{"compound": "Sb2SnTe3Se2", "space_group": "P1", "method": "MS-B86bl", "remark": "doubtful: it includes the strain energy of another functional's geometry", "ΔE_mix vs. P1 Sb2SnSe5 and P1 Sb2SnTe5 [meV atom⁻¹]": 2.019}